DFT results

The reaction C2H5* → H* + C2H4(g) (β-hydride elimination; the group's β H atom goes to the Si atom that bore the alkyl) at two neighbouring top atoms (Si-C2H5 and Si-H) on otherwise H-covered 4H-SiC(0001) (surface supercell of 0.98 nm²) was studied in r2SCAN+rVV10, where its H–Si distance for the bond formed in the reaction, in the product equals 1.49 Å.
Within r2SCAN+rVV10, the reaction SiH2Cl* → SiHCl* + H* (decomposition of an adsorbed fragment; the group's H moves to a surface Si atom that is bonded to its site, and its Si atom bonds to a surface Si atom that is bonded to its site) at neighbouring atoms of two dimers in one row (Si-SiH2Cl and Si-Cl) on Si(001)-(2×1) with no spectator adsorbates around the reaction site (surface supercell of 2.36 nm²) (remark: a bare dimer is flat rather than buckled in some state) is found to have a H–Si distance for the bond formed in the reaction, in the product of 1.50 Å and a new Si-Si bond length in the product of 2.34 Å.